Within r²SCAN ΔSCF, a Zn atom (with a share of the trapped electrons; neighbours O at 2.00, 2.07 and 2.21 Å; nearest metal Zn at 2.49 Å; 4.1 Å from the defect) at interstitial H (charge -1; as a hydroxyl; nearest metals Ga at 2.4 Å, Zn at 2.5 Å, Zn at 2.5 Å, Zn at 2.9 Å and Ga at 3.1 Å) in reduced-density amorphous InGaZnO$_{4}$ (ρ = 5.53 g cm⁻³) (remark: not checked against measurements; a learned potential made the glass; it may ionize in a larger cell; metals trap two of the electrons, and in HSE06 such forms are almost never as stable as charge +1; includes a lasting rearrangement of the glass; without the cell's charged background, about 0.2 eV higher per unit of positive charge) is found to have a ΔBE(Zn 2p) relative to the Zn mean in the defect-free film of -0.05 eV.